Computed values

Task: estimate the DFT-HSE06 result for interstitial H near the β-Ga₂O₃(010)/a-SiO₂ interface (1.6 Å inside a-SiO₂ from interface 2, coordinated by 1 O (q = +1) or 1 Ga (q = -1)) (remark: one site in one model; one charge is only metastable; the H stays a proton, with its electrons on the stack's own atoms; this method missed its lab check; includes rebonding).
Answer: vertical level above valence band of β-Ga2O3 (charge 0 to +1) 2.47 eV, E(q = +1, geometry of q = 0) − E(q = +1, relaxed geometry) 1.93 eV and configuration coordinate displacement ΔQ for the +1/0 transition 6.0 amu^½ Å